Relaxed structures from a DFT study of these cases:
- MoCl5 adsorbed on a full inhibitor layer of (dimethylamino)trimethylsilane (bound by SiMe3(NMe2) + H* → SiC3H9* + C2H7N; 2.3 per nm²) on hydroxylated rutile SnO2(110), with 4.7 terminal OH and 4.7 bridging OH per nm²
- the reaction O-H* + MoCl5 → O-MoCl4* + HCl at a full inhibitor layer of (dimethylamino)trimethylsilane (bound by SiMe3(NMe2) + H* → SiC3H9* + C2H7N; 2.3 per nm²) on hydroxylated rutile SnO2(110), with 4.7 terminal OH and 4.7 bridging OH per nm²
- the reaction O-[C3H9Si]* + MoCl5 → O-MoCl4* + [C3H9Si]Cl at a full inhibitor layer of (dimethylamino)trimethylsilane (bound by SiMe3(NMe2) + H* → SiC3H9* + C2H7N; 2.3 per nm²) on hydroxylated rutile SnO2(110), with 4.7 terminal OH and 4.7 bridging OH per nm²
- MoCl5 adsorbed on a full inhibitor layer of (dimethylamino)trimethylsilane (bound by SiMe3(NMe2) + H* → SiC3H9* + C2H7N; 2.3 per nm²), less one molecule per cell, on hydroxylated rutile SnO2(110), with 4.7 terminal OH and 4.7 bridging OH per nm²
- the reaction O-H* + MoCl5 → O-MoCl4* + HCl at a full inhibitor layer of (dimethylamino)trimethylsilane (bound by SiMe3(NMe2) + H* → SiC3H9* + C2H7N; 2.3 per nm²), less one molecule per cell, on hydroxylated rutile SnO2(110), with 4.7 terminal OH and 4.7 bridging OH per nm²
- the reaction O-[C3H9Si]* + MoCl5 → O-MoCl4* + [C3H9Si]Cl at a full inhibitor layer of (dimethylamino)trimethylsilane (bound by SiMe3(NMe2) + H* → SiC3H9* + C2H7N; 2.3 per nm²), less one molecule per cell, on hydroxylated rutile SnO2(110), with 4.7 terminal OH and 4.7 bridging OH per nm²

They can include metastable forms and reference structures, such as a clean host or a free molecule. Learned potentials proposed many of the starting structures, and made any amorphous part.

A slab (C9Cl5H48MoO108Si3Sn48, net moment 1 μB), relaxed in r2SCAN+rVV10 with the first 90 atoms held:
222
Lattice="11.7086 0 0 4.0184 10.9974 0 0 0 35" pbc="T T F"
H 0.828 0.143 6.003
H 3.453 1.976 6.006
H 6.062 3.806 6
H 8.692 5.643 6.003
H 11.317 7.475 6.007
H 13.927 9.304 6.001
O 2.922 1.295 6.444
O 5.537 3.125 6.444
O 8.164 4.962 6.444
O 10.786 6.794 6.445
O 13.402 8.622 6.445
O 4.319 10.459 6.444
H 6.565 1.755 6.693
H 9.187 3.588 6.692
H 11.807 5.422 6.694
H 2.718 7.256 6.695
H 5.341 9.089 6.694
H 7.963 10.921 6.693
O 7.095 1.01 7.107
O 9.716 2.843 7.107
O 12.337 4.676 7.109
O 3.249 6.51 7.108
O 5.871 8.343 7.108
O 8.492 10.176 7.108
O 9.669 0.12 8.24
O 12.29 1.953 8.241
O 3.202 3.786 8.242
O 5.824 5.619 8.24
O 8.445 7.452 8.241
O 11.066 9.284 8.242
Sn 2.659 1.777 8.392
Sn 5.279 3.61 8.392
Sn 7.901 5.443 8.391
Sn 10.522 7.275 8.392
Sn 13.143 9.109 8.392
Sn 4.056 10.942 8.392
Sn 8.5 1.793 8.464
Sn 11.122 3.626 8.466
Sn 2.034 5.459 8.466
Sn 4.655 7.292 8.465
Sn 7.277 9.125 8.466
Sn 9.898 10.958 8.466
O 4.719 1.633 8.638
O 7.339 3.466 8.635
O 9.961 5.299 8.638
O 12.582 7.132 8.639
O 3.494 8.965 8.635
O 6.116 10.798 8.637
O 7.262 0.776 9.745
O 9.883 2.609 9.745
O 12.504 4.442 9.746
O 3.417 6.274 9.745
O 6.038 8.107 9.745
O 8.659 9.94 9.746
O 11.658 0.071 10.449
O 2.571 1.904 10.45
O 5.192 3.738 10.449
O 7.813 5.571 10.449
O 10.434 7.403 10.45
O 13.055 9.236 10.45
Sn 1.314 0.911 11.747
O 5.114 1.058 11.712
Sn 3.936 2.744 11.747
O 7.735 2.891 11.712
Sn 6.556 4.577 11.747
O 10.356 4.724 11.713
Sn 9.178 6.41 11.747
O 12.977 6.557 11.713
Sn 11.799 8.243 11.747
O 3.89 8.39 11.713
Sn 14.42 10.076 11.748
O 6.511 10.223 11.714
Sn 7.173 0.905 11.802
Sn 9.794 2.737 11.802
Sn 12.415 4.57 11.802
Sn 3.328 6.403 11.802
Sn 5.949 8.236 11.802
Sn 8.57 10.069 11.802
O 9.226 0.759 11.857
O 11.847 2.592 11.857
O 2.76 4.425 11.857
O 5.381 6.258 11.858
O 8.002 8.091 11.858
O 10.623 9.924 11.857
O 2.657 1.782 13.054
O 5.278 3.615 13.054
O 7.899 5.448 13.054
O 10.52 7.281 13.055
O 13.141 9.114 13.055
O 4.054 10.947 13.054
O 7.121 0.977 13.85
O 9.744 2.811 13.848
O 3.277 6.477 13.849
O 8.519 10.142 13.848
O 12.364 4.642 13.851
O 5.897 8.308 13.851
O 9.642 0.164 15.044
O 12.262 1.999 15.044
O 3.175 3.831 15.044
O 5.796 5.666 15.044
O 8.418 7.496 15.044
O 11.038 9.331 15.044
Sn 11.694 0.021 15.098
Sn 2.606 1.854 15.099
Sn 5.228 3.687 15.097
Sn 7.848 5.52 15.1
Sn 10.47 7.352 15.098
Sn 13.09 9.185 15.099
Sn 5.84 0.013 15.159
O 4.664 1.7 15.188
Sn 8.469 1.848 15.152
O 7.288 3.533 15.195
Sn 11.083 3.679 15.161
O 9.907 5.365 15.19
Sn 13.711 5.513 15.154
O 12.53 7.199 15.195
Sn 4.616 7.345 15.161
O 3.44 9.031 15.19
Sn 7.244 9.179 15.153
O 6.064 10.865 15.195
O 7.212 0.854 16.448
O 9.833 2.674 16.458
O 12.454 4.522 16.452
O 3.366 6.341 16.46
O 5.988 8.187 16.451
O 8.609 10.005 16.458
O 11.611 0.145 17.153
O 2.509 1.99 17.155
O 5.144 3.813 17.151
O 7.751 5.657 17.158
O 10.387 7.478 17.153
O 12.994 9.32 17.157
O 5.045 1.116 18.219
O 10.289 4.78 18.226
O 3.824 8.447 18.228
O 7.699 2.964 18.288
O 12.941 6.628 18.294
O 6.475 10.295 18.291
Sn 1.28 0.964 18.434
Sn 3.901 2.798 18.427
Sn 6.522 4.629 18.434
Sn 9.144 6.462 18.43
Sn 11.764 8.295 18.435
Sn 14.386 10.127 18.429
Sn 7.113 0.986 18.491
Sn 9.746 2.805 18.531
Sn 12.357 4.649 18.499
Sn 3.28 6.473 18.534
Sn 5.892 8.315 18.497
Sn 8.522 10.14 18.53
O 9.19 0.801 18.667
O 11.822 2.635 18.668
O 2.726 4.47 18.672
O 5.356 6.302 18.671
O 7.971 8.136 18.675
O 10.597 9.968 18.674
O 2.684 1.753 19.795
O 5.312 3.571 19.78
O 7.927 5.415 19.798
O 10.558 7.233 19.782
O 13.17 9.081 19.796
O 4.09 10.902 19.783
H 3.215 1.018 20.21
H 5.849 2.795 20.163
H 8.453 4.682 20.22
H 11.092 6.457 20.169
H 13.698 8.346 20.214
H 4.625 10.129 20.168
O 6.741 1.469 20.414
O 11.984 5.117 20.427
O 5.534 8.79 20.425
O 9.55 3.288 20.477
O 3.078 6.968 20.477
O 8.318 10.648 20.473
H 6.129 0.81 20.777
H 11.367 4.457 20.777
H 4.927 8.126 20.788
H 8.683 0.388 21.388
H 2.231 4.085 21.553
H 7.542 7.756 21.556
H 3.983 4.125 21.816
H 9.29 7.847 21.83
H 10.391 0.365 21.859
Si 9.486 2.661 22.017
Si 3.024 6.388 22.034
Si 8.266 10.082 22.032
C 9.414 0.801 22.08
C 3.026 4.532 22.148
C 8.32 8.228 22.156
H 7.087 3.181 22.341
H 12.31 6.812 22.348
H 5.829 10.413 22.344
H 11.941 2.755 22.433
H 5.472 6.612 22.491
H 10.695 10.378 22.563
H 2.702 0.892 22.763
C 8.016 3.461 22.842
H 8.1 4.552 22.822
C 13.228 7.157 22.827
H 13.262 8.249 22.752
C 6.732 10.797 22.823
H 5.78 0.856 22.949
C 11.049 3.165 22.918
C 4.55 7 22.935
H 11.182 4.246 23.01
H 4.625 8.091 22.97
C 9.748 10.761 22.954
H 9.125 0.501 23.092
H 2.878 4.237 23.192
H 8.174 7.929 23.199
H 11.017 2.756 23.934
H 7.939 3.154 23.888
H 13.175 6.903 23.889
H 6.702 10.525 23.881
H 4.516 6.648 23.97
H 9.683 10.452 24.001
Cl 3.898 10.536 24.745
Cl 12.004 9.342 25.561
Cl 9.184 1.265 26.044
Mo 14.001 10.098 26.211
Cl 3.017 7.916 26.426
Cl 14.28 10.392 28.408

A slab (C9Cl5H48MoO108Si3Sn48, net moment 1 μB), relaxed in r2SCAN+rVV10 with the first 90 atoms held:
222
Lattice="11.7086 0 0 4.0184 10.9974 0 0 0 35" pbc="T T F"
H 0.828 0.143 6.003
H 3.453 1.976 6.006
H 6.062 3.806 6
H 8.692 5.643 6.003
H 11.317 7.475 6.007
H 13.927 9.304 6.001
O 2.922 1.295 6.444
O 5.537 3.125 6.444
O 8.164 4.962 6.444
O 10.786 6.794 6.445
O 13.402 8.622 6.445
O 4.319 10.459 6.444
H 6.565 1.755 6.693
H 9.187 3.588 6.692
H 11.807 5.422 6.694
H 2.718 7.256 6.695
H 5.341 9.089 6.694
H 7.963 10.921 6.693
O 7.095 1.01 7.107
O 9.716 2.843 7.107
O 12.337 4.676 7.109
O 3.249 6.51 7.108
O 5.871 8.343 7.108
O 8.492 10.176 7.108
O 9.669 0.12 8.24
O 12.29 1.953 8.241
O 3.202 3.786 8.242
O 5.824 5.619 8.24
O 8.445 7.452 8.241
O 11.066 9.284 8.242
Sn 2.659 1.777 8.392
Sn 5.279 3.61 8.392
Sn 7.901 5.443 8.391
Sn 10.522 7.275 8.392
Sn 13.143 9.109 8.392
Sn 4.056 10.942 8.392
Sn 8.5 1.793 8.464
Sn 11.122 3.626 8.466
Sn 2.034 5.459 8.466
Sn 4.655 7.292 8.465
Sn 7.277 9.125 8.466
Sn 9.898 10.958 8.466
O 4.719 1.633 8.638
O 7.339 3.466 8.635
O 9.961 5.299 8.638
O 12.582 7.132 8.639
O 3.494 8.965 8.635
O 6.116 10.798 8.637
O 7.262 0.776 9.745
O 9.883 2.609 9.745
O 12.504 4.442 9.746
O 3.417 6.274 9.745
O 6.038 8.107 9.745
O 8.659 9.94 9.746
O 11.658 0.071 10.449
O 2.571 1.904 10.45
O 5.192 3.738 10.449
O 7.813 5.571 10.449
O 10.434 7.403 10.45
O 13.055 9.236 10.45
Sn 1.314 0.911 11.747
O 5.114 1.058 11.712
Sn 3.936 2.744 11.747
O 7.735 2.891 11.712
Sn 6.556 4.577 11.747
O 10.356 4.724 11.713
Sn 9.178 6.41 11.747
O 12.977 6.557 11.713
Sn 11.799 8.243 11.747
O 3.89 8.39 11.713
Sn 14.42 10.076 11.748
O 6.511 10.223 11.714
Sn 7.173 0.905 11.802
Sn 9.794 2.737 11.802
Sn 12.415 4.57 11.802
Sn 3.328 6.403 11.802
Sn 5.949 8.236 11.802
Sn 8.57 10.069 11.802
O 9.226 0.759 11.857
O 11.847 2.592 11.857
O 2.76 4.425 11.857
O 5.381 6.258 11.858
O 8.002 8.091 11.858
O 10.623 9.924 11.857
O 2.657 1.782 13.054
O 5.278 3.615 13.054
O 7.899 5.448 13.054
O 10.52 7.281 13.055
O 13.141 9.114 13.055
O 4.054 10.947 13.054
O 9.743 2.81 13.848
O 12.363 4.642 13.85
O 3.278 6.476 13.848
O 8.521 10.142 13.849
O 7.121 0.976 13.851
O 5.898 8.308 13.851
O 9.642 0.164 15.044
O 12.263 1.999 15.044
O 3.176 3.83 15.044
O 5.796 5.665 15.045
O 8.418 7.495 15.045
O 11.038 9.33 15.045
Sn 11.695 0.02 15.097
Sn 2.607 1.853 15.099
Sn 5.229 3.686 15.098
Sn 7.848 5.519 15.1
Sn 10.471 7.351 15.098
Sn 13.09 9.185 15.098
Sn 5.841 0.012 15.163
O 4.665 1.699 15.191
Sn 8.468 1.846 15.154
O 7.288 3.533 15.197
Sn 11.083 3.678 15.16
O 9.906 5.365 15.191
Sn 13.712 5.513 15.152
O 12.53 7.198 15.195
Sn 4.617 7.344 15.161
O 3.441 9.031 15.189
Sn 7.245 9.179 15.153
O 6.065 10.864 15.196
O 12.455 4.521 16.449
O 7.21 0.857 16.453
O 9.832 2.674 16.458
O 3.366 6.339 16.459
O 5.989 8.186 16.451
O 8.608 10.006 16.461
O 11.612 0.146 17.15
O 2.512 1.99 17.156
O 5.146 3.809 17.153
O 7.75 5.656 17.158
O 10.386 7.476 17.152
O 12.993 9.32 17.153
O 5.047 1.114 18.231
O 10.289 4.779 18.226
O 3.824 8.447 18.217
O 7.702 2.963 18.3
O 12.941 6.628 18.29
O 6.477 10.293 18.296
Sn 1.283 0.961 18.431
Sn 3.903 2.796 18.431
Sn 6.523 4.627 18.435
Sn 9.145 6.459 18.43
Sn 11.764 8.294 18.433
Sn 14.386 10.127 18.424
Sn 7.116 0.983 18.5
Sn 9.75 2.803 18.533
Sn 12.36 4.647 18.493
Sn 3.278 6.475 18.533
Sn 5.892 8.312 18.496
Sn 8.523 10.136 18.537
O 9.194 0.801 18.665
O 11.827 2.633 18.66
O 2.73 4.471 18.673
O 5.353 6.298 18.671
O 7.97 8.131 18.674
O 10.598 9.966 18.669
O 2.683 1.752 19.798
O 5.313 3.571 19.786
O 7.928 5.413 19.8
O 10.557 7.233 19.782
O 13.166 9.089 19.79
O 4.091 10.901 19.778
H 3.21 1.02 20.219
H 5.847 2.799 20.173
H 8.451 4.683 20.226
H 11.093 6.461 20.166
H 13.696 8.356 20.209
H 4.624 10.127 20.163
O 6.753 1.453 20.428
O 11.996 5.112 20.418
O 5.515 8.774 20.421
O 9.573 3.277 20.482
O 3.072 6.997 20.473
O 8.325 10.623 20.483
H 6.135 0.794 20.78
H 11.378 4.45 20.766
H 4.878 8.124 20.756
H 8.705 0.387 21.504
H 2.357 4.11 21.466
H 7.456 7.738 21.558
H 10.454 0.362 21.797
H 9.206 7.773 21.834
H 4.058 4.23 21.948
Si 9.576 2.656 22.025
Si 2.959 6.444 22.038
Si 8.256 10.041 22.039
C 9.506 0.8 22.115
C 3.048 4.59 22.159
C 8.248 8.184 22.158
H 12.215 6.772 22.268
H 5.83 10.436 22.325
H 12.041 2.797 22.353
H 7.182 3.125 22.471
H 10.694 10.233 22.509
H 5.365 6.799 22.649
H 2.733 0.895 22.726
H 13.101 8.238 22.725
H 8.186 4.541 22.838
C 13.105 7.145 22.777
C 6.736 10.802 22.813
C 11.16 3.183 22.874
C 8.132 3.449 22.901
C 9.778 10.641 22.949
H 5.857 0.732 22.977
H 11.274 4.267 22.964
C 4.397 7.171 22.994
H 4.421 8.264 22.957
H 9.328 0.502 23.153
H 2.778 4.282 23.172
H 8.093 7.891 23.202
H 13.031 6.869 23.832
H 11.18 2.771 23.888
H 6.668 10.555 23.876
H 8.134 3.174 23.959
H 4.288 6.888 24.046
H 9.739 10.296 23.987
Cl 4.06 2.232 25.009
Cl 6.386 5.33 25.325
Cl 3.234 5.122 26.072
Mo 5.107 3.772 26.243
Cl 6.901 2.333 26.454
Cl 4.79 3.661 28.454

A slab (C9Cl5H48MoO108Si3Sn48, net moment 1 μB), relaxed in r2SCAN+rVV10 with the first 90 atoms held:
222
Lattice="11.7086 0 0 4.0184 10.9974 0 0 0 35" pbc="T T F"
H 0.828 0.143 6.003
H 3.453 1.976 6.006
H 6.062 3.806 6
H 8.692 5.643 6.003
H 11.317 7.475 6.007
H 13.927 9.304 6.001
O 2.922 1.295 6.444
O 5.537 3.125 6.444
O 8.164 4.962 6.444
O 10.786 6.794 6.445
O 13.402 8.622 6.445
O 4.319 10.459 6.444
H 6.565 1.755 6.693
H 9.187 3.588 6.692
H 11.807 5.422 6.694
H 2.718 7.256 6.695
H 5.341 9.089 6.694
H 7.963 10.921 6.693
O 7.095 1.01 7.107
O 9.716 2.843 7.107
O 12.337 4.676 7.109
O 3.249 6.51 7.108
O 5.871 8.343 7.108
O 8.492 10.176 7.108
O 9.669 0.12 8.24
O 12.29 1.953 8.241
O 3.202 3.786 8.242
O 5.824 5.619 8.24
O 8.445 7.452 8.241
O 11.066 9.284 8.242
Sn 2.659 1.777 8.392
Sn 5.279 3.61 8.392
Sn 7.901 5.443 8.391
Sn 10.522 7.275 8.392
Sn 13.143 9.109 8.392
Sn 4.056 10.942 8.392
Sn 8.5 1.793 8.464
Sn 11.122 3.626 8.466
Sn 2.034 5.459 8.466
Sn 4.655 7.292 8.465
Sn 7.277 9.125 8.466
Sn 9.898 10.958 8.466
O 4.719 1.633 8.638
O 7.339 3.466 8.635
O 9.961 5.299 8.638
O 12.582 7.132 8.639
O 3.494 8.965 8.635
O 6.116 10.798 8.637
O 7.262 0.776 9.745
O 9.883 2.609 9.745
O 12.504 4.442 9.746
O 3.417 6.274 9.745
O 6.038 8.107 9.745
O 8.659 9.94 9.746
O 11.658 0.071 10.449
O 2.571 1.904 10.45
O 5.192 3.738 10.449
O 7.813 5.571 10.449
O 10.434 7.403 10.45
O 13.055 9.236 10.45
Sn 1.314 0.911 11.747
O 5.114 1.058 11.712
Sn 3.936 2.744 11.747
O 7.735 2.891 11.712
Sn 6.556 4.577 11.747
O 10.356 4.724 11.713
Sn 9.178 6.41 11.747
O 12.977 6.557 11.713
Sn 11.799 8.243 11.747
O 3.89 8.39 11.713
Sn 14.42 10.076 11.748
O 6.511 10.223 11.714
Sn 7.173 0.905 11.802
Sn 9.794 2.737 11.802
Sn 12.415 4.57 11.802
Sn 3.328 6.403 11.802
Sn 5.949 8.236 11.802
Sn 8.57 10.069 11.802
O 9.226 0.759 11.857
O 11.847 2.592 11.857
O 2.76 4.425 11.857
O 5.381 6.258 11.858
O 8.002 8.091 11.858
O 10.623 9.924 11.857
O 2.657 1.782 13.054
O 5.278 3.615 13.054
O 7.899 5.448 13.054
O 10.52 7.281 13.055
O 13.141 9.114 13.055
O 4.054 10.947 13.054
O 9.745 2.811 13.849
O 8.52 10.142 13.849
O 7.122 0.976 13.851
O 12.364 4.642 13.852
O 3.278 6.476 13.85
O 5.897 8.307 13.852
O 9.642 0.164 15.045
O 12.262 1.999 15.046
O 3.175 3.83 15.045
O 5.796 5.665 15.046
O 8.418 7.496 15.045
O 11.038 9.331 15.045
Sn 11.694 0.021 15.099
Sn 2.606 1.854 15.1
Sn 5.228 3.687 15.098
Sn 7.848 5.52 15.101
Sn 10.47 7.353 15.099
Sn 13.09 9.186 15.1
Sn 5.84 0.014 15.16
O 4.664 1.701 15.19
Sn 8.469 1.848 15.154
O 7.287 3.534 15.197
Sn 11.083 3.68 15.163
O 9.906 5.366 15.193
Sn 13.711 5.514 15.156
O 12.529 7.2 15.198
Sn 4.616 7.345 15.163
O 3.44 9.032 15.192
Sn 7.244 9.179 15.154
O 6.063 10.866 15.198
O 7.211 0.857 16.45
O 9.832 2.675 16.46
O 12.453 4.523 16.455
O 3.365 6.341 16.462
O 5.988 8.188 16.453
O 8.608 10.006 16.459
O 11.613 0.144 17.155
O 2.509 1.99 17.158
O 5.146 3.811 17.154
O 7.752 5.656 17.16
O 10.388 7.476 17.155
O 12.995 9.319 17.158
O 5.045 1.115 18.22
O 10.289 4.779 18.229
O 3.824 8.447 18.228
O 7.701 2.963 18.295
O 12.943 6.628 18.302
O 6.477 10.294 18.299
Sn 1.281 0.963 18.435
Sn 3.901 2.797 18.429
Sn 6.523 4.629 18.435
Sn 9.145 6.461 18.431
Sn 11.765 8.294 18.436
Sn 14.387 10.127 18.429
Sn 7.114 0.985 18.495
Sn 9.747 2.805 18.536
Sn 12.358 4.648 18.503
Sn 3.281 6.473 18.539
Sn 5.893 8.314 18.5
Sn 8.524 10.139 18.533
O 9.192 0.801 18.668
O 11.823 2.633 18.668
O 2.727 4.469 18.675
O 5.356 6.3 18.67
O 7.972 8.135 18.674
O 10.598 9.967 18.67
O 2.682 1.755 19.797
O 5.313 3.57 19.781
O 7.924 5.42 19.799
O 10.558 7.233 19.783
O 13.167 9.086 19.796
O 4.091 10.901 19.785
H 3.211 1.025 20.22
H 5.848 2.796 20.168
H 8.446 4.691 20.23
H 11.09 6.462 20.174
H 13.693 8.356 20.224
H 4.624 10.13 20.172
O 6.737 1.457 20.418
O 11.984 5.106 20.431
O 5.528 8.775 20.428
O 9.559 3.287 20.484
O 3.091 6.972 20.484
O 8.332 10.644 20.478
H 6.111 0.801 20.766
H 11.354 4.449 20.77
H 4.901 8.118 20.77
H 8.682 0.391 21.398
H 7.543 7.748 21.548
H 2.233 4.092 21.562
H 3.987 4.141 21.821
H 9.291 7.833 21.832
H 10.392 0.369 21.868
Si 9.481 2.665 22.026
Si 3.018 6.398 22.044
Si 8.271 10.071 22.035
C 9.414 0.804 22.09
C 3.027 4.541 22.157
C 8.32 8.216 22.153
H 7.073 3.167 22.334
H 12.295 6.804 22.339
H 5.834 10.38 22.347
H 11.933 2.78 22.468
H 5.46 6.62 22.548
H 10.699 10.366 22.576
H 2.687 0.88 22.733
H 13.232 8.255 22.734
C 7.998 3.457 22.837
H 8.072 4.549 22.816
C 13.208 7.163 22.819
C 6.731 10.786 22.816
C 11.032 3.182 22.942
H 5.781 0.838 22.977
H 11.152 4.266 23.031
C 4.529 7.019 22.963
H 4.607 8.111 22.975
C 9.75 10.743 22.968
H 9.125 0.504 23.102
H 2.884 4.242 23.2
H 8.168 7.914 23.195
H 7.92 3.152 23.884
H 13.151 6.921 23.883
H 6.706 10.538 23.881
H 10.991 2.777 23.959
H 4.47 6.69 24.005
H 9.682 10.42 24.011
Cl 3.905 10.503 24.701
Cl 12.015 9.415 25.59
Cl 9.244 1.292 26.107
Mo 14.047 10.117 26.215
Cl 2.96 7.909 26.464
Cl 14.481 10.436 28.388

A slab (C9H48O108Si3Sn48), relaxed in r2SCAN+rVV10 with the first 90 atoms held:
216
Lattice="11.7086 0 0 4.0184 10.9974 0 0 0 32.5" pbc="T T F"
H 0.828 0.143 6.004
H 3.453 1.976 6.006
H 6.062 3.806 6
H 8.692 5.643 6.003
H 11.317 7.475 6.007
H 13.927 9.304 6.001
O 2.922 1.295 6.444
O 5.537 3.125 6.444
O 8.164 4.962 6.444
O 10.786 6.794 6.445
O 13.402 8.622 6.445
O 4.319 10.459 6.444
H 6.565 1.755 6.693
H 9.187 3.588 6.692
H 11.807 5.422 6.694
H 2.718 7.256 6.695
H 5.341 9.089 6.694
H 7.963 10.921 6.693
O 7.095 1.01 7.107
O 9.716 2.843 7.107
O 12.337 4.676 7.109
O 3.249 6.51 7.108
O 5.871 8.343 7.108
O 8.492 10.176 7.108
O 9.669 0.12 8.24
O 12.29 1.953 8.241
O 3.202 3.786 8.242
O 5.824 5.619 8.24
O 8.445 7.452 8.241
O 11.066 9.284 8.242
Sn 2.659 1.777 8.392
Sn 5.279 3.61 8.392
Sn 7.901 5.443 8.391
Sn 10.522 7.275 8.392
Sn 13.143 9.109 8.392
Sn 4.056 10.942 8.392
Sn 8.5 1.793 8.464
Sn 11.122 3.626 8.466
Sn 2.034 5.459 8.466
Sn 4.655 7.292 8.465
Sn 7.277 9.125 8.466
Sn 9.898 10.958 8.466
O 4.719 1.633 8.638
O 7.339 3.466 8.635
O 9.961 5.299 8.638
O 12.582 7.132 8.639
O 3.494 8.965 8.635
O 6.116 10.798 8.637
O 7.262 0.776 9.745
O 9.883 2.609 9.745
O 12.504 4.442 9.746
O 3.417 6.274 9.745
O 6.038 8.107 9.745
O 8.659 9.94 9.746
O 11.658 0.071 10.449
O 2.571 1.904 10.45
O 5.192 3.738 10.449
O 7.813 5.571 10.449
O 10.434 7.403 10.45
O 13.055 9.236 10.45
Sn 1.314 0.911 11.747
O 5.114 1.058 11.712
Sn 3.936 2.744 11.747
O 7.735 2.891 11.712
Sn 6.556 4.577 11.747
O 10.356 4.724 11.713
Sn 9.178 6.41 11.747
O 12.977 6.557 11.713
Sn 11.799 8.243 11.747
O 3.89 8.39 11.713
Sn 14.42 10.076 11.748
O 6.511 10.223 11.714
Sn 7.173 0.905 11.802
Sn 9.794 2.737 11.802
Sn 12.415 4.57 11.802
Sn 3.328 6.403 11.802
Sn 5.949 8.236 11.802
Sn 8.57 10.069 11.803
O 9.226 0.759 11.857
O 11.847 2.592 11.857
O 2.76 4.425 11.858
O 5.381 6.258 11.858
O 8.002 8.091 11.858
O 10.623 9.924 11.857
O 2.657 1.782 13.054
O 5.278 3.615 13.054
O 7.899 5.448 13.054
O 10.52 7.281 13.055
O 13.141 9.114 13.055
O 4.054 10.947 13.054
O 9.741 2.816 13.848
O 3.272 6.469 13.845
O 5.899 8.305 13.841
O 8.531 10.145 13.845
O 7.117 0.98 13.851
O 12.36 4.648 13.852
O 9.639 0.166 15.034
O 12.262 2.004 15.031
O 5.794 5.664 15.04
O 8.42 7.497 15.039
Sn 11.694 0.023 15.096
Sn 2.601 1.85 15.111
Sn 5.226 3.685 15.099
O 3.172 3.826 15.055
Sn 7.848 5.52 15.099
Sn 4.611 7.341 15.141
Sn 10.473 7.353 15.099
Sn 7.251 9.182 15.13
Sn 13.095 9.189 15.109
O 11.041 9.332 15.055
Sn 5.843 0.015 15.165
O 4.661 1.698 15.198
Sn 8.469 1.848 15.154
O 7.286 3.534 15.199
Sn 11.083 3.679 15.161
O 9.906 5.367 15.193
Sn 13.709 5.511 15.155
O 12.533 7.201 15.205
O 3.443 9.027 15.175
O 6.068 10.86 15.18
O 5.996 8.179 16.416
O 7.209 0.859 16.452
O 9.832 2.679 16.46
O 12.452 4.529 16.455
O 3.371 6.338 16.457
O 8.604 10 16.458
O 11.616 0.148 17.128
O 2.489 1.96 17.177
O 5.136 3.818 17.155
O 7.746 5.666 17.157
O 10.386 7.483 17.157
O 13.023 9.328 17.172
O 5.043 1.112 18.228
O 10.288 4.787 18.228
O 3.841 8.435 18.218
O 7.697 2.969 18.288
O 12.953 6.636 18.32
O 6.478 10.266 18.321
Sn 3.888 2.788 18.424
Sn 6.524 4.626 18.435
Sn 9.145 6.46 18.434
Sn 5.896 8.307 18.43
Sn 11.774 8.306 18.429
Sn 1.245 0.94 18.489
Sn 7.113 0.99 18.498
Sn 9.747 2.807 18.535
Sn 12.355 4.653 18.499
Sn 3.287 6.471 18.529
Sn 8.525 10.135 18.53
Sn 14.417 10.156 18.465
O 9.177 0.815 18.667
O 11.819 2.655 18.677
O 2.728 4.475 18.678
O 5.374 6.316 18.683
O 7.95 8.125 18.698
O 10.596 9.97 18.668
O 2.687 1.753 19.81
O 5.305 3.571 19.776
O 7.928 5.412 19.799
O 10.557 7.247 19.779
O 13.16 9.094 19.806
O 4.106 10.861 19.757
H 3.215 1.024 20.232
H 5.84 2.798 20.166
H 8.458 4.673 20.214
H 11.092 6.472 20.166
H 13.676 8.377 20.247
H 4.864 9.655 20.298
O 6.736 1.464 20.424
O 11.996 5.145 20.425
O 9.528 3.312 20.478
O 3.194 6.991 20.499
O 5.367 8.752 20.459
O 8.319 10.611 20.481
H 4.648 8.103 20.667
H 6.124 0.801 20.778
H 11.399 4.48 20.8
H 8.686 0.406 21.547
H 2.256 4.085 21.493
H 7.39 7.742 21.533
H 10.453 0.453 21.66
H 3.999 4.109 21.806
H 9.142 7.722 21.762
Si 9.51 2.698 22.022
Si 3.059 6.373 22.046
Si 8.286 10.018 22.03
C 9.525 0.841 22.088
C 3.036 4.517 22.118
C 8.207 8.161 22.118
H 12.344 6.845 22.277
H 11.963 2.907 22.424
H 7.096 3.117 22.38
H 10.745 10.137 22.405
H 5.884 10.588 22.365
H 5.489 6.564 22.543
H 8.055 4.533 22.838
C 13.249 7.146 22.807
H 13.31 8.238 22.792
H 2.914 0.925 22.853
C 11.056 3.288 22.904
C 8.019 3.44 22.866
C 9.858 10.54 22.903
C 6.825 10.834 22.862
H 5.96 0.627 22.977
H 11.138 4.376 22.968
C 4.569 6.947 22.992
H 9.468 0.514 23.131
H 4.655 8.035 23.058
H 2.854 4.203 23.151
H 8.066 7.854 23.159
H 11.053 2.904 23.928
H 7.97 3.14 23.916
H 13.142 6.839 23.851
H 9.855 10.144 23.922
H 6.742 10.521 23.906
H 4.525 6.561 24.015
